rhombohedral Sr3LaSbTe2Se (R3m)
functional: r²SCAN+rVV10
formation energy per atom: -1.95 eV/atom

cubic FePd12Pt3 (Im-3m)
functional: r²SCAN
formation energy per atom: -0.06 eV/atom

monoclinic Na2MgHfTe4 (P2/m)
functional: r²SCAN
formation energy per atom: -1.07 eV/atom

Bi2TeS2 (R3m)
functional: rev-vdW-DF2
formation energy per atom: -0.35 eV/atom

triclinic RhIrTa2Te4 (P-1)
functional: r²SCAN+rVV10
formation energy per atom: -0.40 eV/atom

monoclinic Tl2WO6 (P2/c)
functional: r²SCAN+U
formation energy per atom: -1.43 eV/atom

MgZnSnO4 (P4122)
functional: r²SCAN
formation energy per atom: -2.14 eV/atom

cubic ZrNi4Cd (F-43m)
functional: r²SCAN
formation energy per atom: -0.34 eV/atom